Computed values

Compound & Space group & Method & Remark & Result \\
\hline
LaScGa$_{2}$ & P4/mmm, #123 & HISS & without LO-TO splitting & top optical phonon 209 cm-1 \\
Th4N4BrF3 & I4mm & r2SCAN meta-GGA & doubtful & hole mass (harmonic mean over directions) 1.180 m_e \\
CoCuNi$_{2}$ & P2/m, #10 & HSE06 hybrid DFT & doubtful: the cell isn't fully relaxed & volume 11.8 Å³/atom \\
K$_{2}$GaO$_{2}$F & P$\bar{3}$m1, #164 & BEEF-vdW & - & calculated band gap 2.79 eV \\